First-principles data

According to r²SCAN+rVV10, CuIn2AsSe2 (I-4m2, tetragonal) has a total magnetic moment per atom of 0.00 μB per atom.

At the DD-r²SCANH with spin-orbit coupling level, HfSi5N8 (C2/m, monoclinic) shows an offset of the lowest direct gap above the band gap computed with DD-r²SCANH of 0.21 eV.

According to DFT-r2SCAN, Co2GaBi (P4/nmm, tetragonal) (spin-unpolarized) has an E_f of 0.20 eV atom⁻¹.

At the DFT-PBEsol level, the (10-11) surface of Rh2WO6 (P-31m) shows a workfunction of 6.56 eV.